Calculations on interstitial H near the HfO$_2$/GaAs(110) interface (0.2 Å into the GaAs from interface 2, the lower (110) face of GaAs against HfO2, bonded to 1 O at charge +1, bonded to 2 Hf at charge -1) with HSE06 hybrid DFT (remark: one site in one model; one charge is only metastable; its depth differs with its charge; this method missed its lab check) yield a thermodynamic charge-state transition energy (0/-1) from the valence band top of GaAs of -0.20 eV, a (0/-1) charge transition level below the CBM of GaAs of 1.45 eV, a Fermi level above the amorphous HfO$_2$ VBM at which charge states 0 and -1 have equal formation energy of 2.90 eV and an energy from the 0/-1 transition level up to the amorphous HfO$_2$ CBM of 2.65 eV.